## Al at the Σ7(321)[-111] symmetric tilt GB in bcc Mo, substituting for Mo, 5.38 solute atoms per nm²
DFT (r2SCAN) results
remark: the solute changed the boundary's structure
shortest Al-Mo contact: 2.51 Å
shortest Al–Al interatomic distance: 2.73 Å
extra boundary-normal displacement of the grains compared with the clean boundary (positive = expansion): -0.13 Å